DFT results

## Sc2S3 (P-1)
HSE results
calculated bandgap energy: 2.22 eV
measured: Sc2S3 (Fddd): band gap 2.8 eV

## K4Np3MoO12 (Im-3m)
HSE results
calculated bandgap energy: 2.36 eV

## Tl2ZrS3 (P21/m)
GW (G0W0 from r2SCAN) results
calculated bandgap energy: 1.70 eV

## BaAgTeCl (P4/nmm)
r2SCAN+rVV10 results
calculated bandgap energy: 1.70 eV

## Hg3SiSe2F6 (P-3m1)
HSE results
calculated bandgap energy: 3.88 eV

## C5H9GdN2O8 (C2221)
HSE results
calculated bandgap energy: 6.38 eV

## Cs3TbY2S6 (C2/m)
r2SCAN+rVV10 results
remark: 4f levels left out
calculated bandgap energy: 2.44 eV

## LaMg3As3 (Pnma)
HSE results
calculated bandgap energy: 0.91 eV

## YS2Cl2 (P-1)
HSE results
calculated bandgap energy: 2.37 eV

## Au8Zn2Ge (Cm)
HSE results
calculated bandgap energy: 0.00 eV

## CaHfO3 (Cmcm)
HSE results
calculated bandgap energy: 5.66 eV

## PtAl4Si (P4/mmm)
r²SCAN results
calculated bandgap energy: 0.00 eV